compound  space group  case  theory  remark  result
pristine In₀.₅Ga₀.₅As(110)  -  surface In atom (bonded to 3 As, and to Cl of the adsorbate; 0.3 Å below the adsorbate-free surface's top heavy atom) beside reacted Cl2 (split into Cl (on In) and Cl (on As)), coverage 0.69 per nm²  r2SCAN ΔSCF on r2SCAN+rVV10 geometries  its lab check passed, but had no case like this; the alloy is an ordered stand-in; its calibration, in a metal, may not carry over; other products may be lower  In 3d5/2 core ionization energy (relative to the vacuum level of the surface with no adsorbate, calibrated using one experimental peak) 449.14 eV
fluorinated (1̄11) facet of m-ZrO₂ carrying 18.0 F per square nanometre  -  reaction Zr* + 4 F* + Htfac(g) → Zr vacancy + ZrF3(tfac)(g) + HF(g) (tfac = trifluoroacetylacetonate) at a top Zr atom (originally bonded to 6 F; already out on the surface, 6.4 Å from its lattice site), in a rebuilt form of the surface, 1.33 nm² cell  HSE06-D3(BJ)//r2SCAN+rVV10  r2SCAN+rVV10 missed its lab check on which materials etch; the surface has many rebuilt forms, and lower ones may exist; the surface is metastable, as it has a lower form  net reaction energy per atom removed 2.33 eV
zinc-blende SiC  -  Cu_C center, neutral, 3 unpaired electrons, 1e20 defects/cm³  r2SCAN + T-matrix and Boltzmann transport  this method missed its lab check; leaves out scattering by the defect's spin or reorientation; may not be converged in the phonon mesh  κL reduction at 300 K 58 %; increase in thermal resistivity at 300 K 2.7 m K/kW
β-Si3N4(0001) with 6.0 Cl and 6.0 NH per nm²  -  etch step (*N)2(*NH)SiCl + H2O(g) → (*N)(*NH)SiCl(OH) + *NH (H2O breaking the Si-N back bond (to *N)), 1.50 nm² cell  transition-state theory on RPBE//r2SCAN+rVV10  r2SCAN+rVV10 missed its lab check on barriers  log10 of the forward rate per vacant site (s⁻¹) from the gas at a reactant partial pressure of 1 Torr and 25 °C -45.6; log10 of the forward rate per vacant site (s⁻¹) from the gas at a reactant partial pressure of 1 Torr and 250 °C -25.3; log10 of the forward rate per vacant site (s⁻¹) from the gas at a reactant partial pressure of 1 Torr and 600 °C -14.3
subsurface F interstitial in NiSi(010) (Ni/Si termination)  -  axes b < a < c, the most weakly bound atom of an adsorbed layer of 10.4 F atoms/nm² (6 per cell), with the others left on the surface, most stable site 2.15 to 4.3 Å deep  rev-vdW-DF2  a whole plane shifted sideways, so it may depend on the slab's size; metastable, as a structure with a displaced host atom lies lower  Δz of F from the topmost clean-surface atoms (positive outward) -2.32 angstrom; r(F–nearest Si) 1.68 angstrom; r(F–nearest Ni) 2.10 angstrom; distance d_F–F to the nearest neighbouring F of the overlayer 4.25 angstrom; q_Bader(F) -0.91 e
a-InGaO (In:Ga = 1:2)  -  O atom (bonded to 3 Ga; 3.37 Å from the defect) at interstitial H (charge +1; as a hydroxyl; nearest metals Ga at 2.4 Å, Ga at 2.4 Å, Ga at 3.0 Å, Ga at 3.1 Å and In at 3.4 Å)  r2SCAN  not checked against measurements; a learned potential made the glass; without the cell's charged background, about 0.2 eV higher per unit of positive charge; with the core hole its sign may differ  initial-state O 1s core-level binding energy shift relative to the O average in the defect-free film 0.46 eV; ΔEB(O 1s, initial state) with respect to the same site in the defect-free cell 0.24 eV
wurtzite AlN  P6₃mc  Ca_Al-B_Al, in its lowest form at each charge  r2SCAN  not checked against measurements  transition level ε(+1/0) measured from the VBM 0.08 eV; ∂(ε(+1/0) − E_VBM)/∂P 0 meV/GPa; pressure coefficient of the (+1/0) transition level relative to the conduction band, as depth below the CBM 42 meV/GPa
beta-Ga₂O₃ (010) (clean surface)  -  F atom (in F5W; bonded to W, and to Ga of the surface; F-W 2.06 Å, F-surface Ga 1.90 Å) of reacted WF6 (split into F5W (on Ga and O) and F (on Ga)), coverage 0.73 per nm²  HSE06 ΔSCF on r2SCAN+rVV10 geometries  its lab check passed, but had no case like this; the surface is metastable, as it has a lower form; other products may be lower  F 1s core ionization energy (relative to the vacuum level of the surface with no adsorbate, calibrated using one experimental peak) 691.32 eV
gaseous SeH(hmds)  -  name: (bis(trimethylsilyl)amido)hydridoselenium  ωB97X-D3(BJ)  -  zero-point energy EZP 6.500 eV
cyclo[C(CHCH2)CHCHCHCH] adsorbed on Ru/Si-terminated CsCl-type RuSi(110) precovered with 14.4 Si per nm²  -  0.97 nm² cell  RPBE//rev-vdW-DF2  the same calculation in rev-vdW-DF2 missed its lab check on clean surfaces; the surface itself rearranges; the layer rearranges into a higher form than its reference, and a lower one may exist  reaction energy of formation from gaseous CH₄ and gaseous H₂ 9.37 eV; adsorption energy relative to that on the clean surface (positive = destabilized) -0.06 eV
Mo(110)-(2×1)-O, 0.5 ML O in threefold hollow sites  -  one impact of a neutral 15 eV Ar atom, incident along the normal, aimed at a point 0.1 Å from the highest atom, which is O, on a line that passes 0.10 Å from O 1.1 Å above the top and 1.65 Å from Mo at the top, slab at 0 K, depths below the host's highest atom, negative above it  r2SCAN molecular dynamics  one trajectory, not a mean  projectile–nearest-atom separation at 94.7 fs 2.95 angstrom; projectile–nearest-atom separation at 115.7 fs 3.40 angstrom; projectile–nearest-atom separation at 136.7 fs 3.84 angstrom; projectile–nearest-atom separation at 157.7 fs 4.24 angstrom
SiHOCH(CH₃)₂* → SiOCH(CH₃)₂* + H* on Si/Ti-terminated Ti₅Si₃(0001)  -  -  RPBE//rev-vdW-DF2  the program warned about an electronic state; the barrier may be too low, as DFT didn't follow the whole path  forward barrier Ea,fwd, referenced to the adsorbed reactant 0.76 eV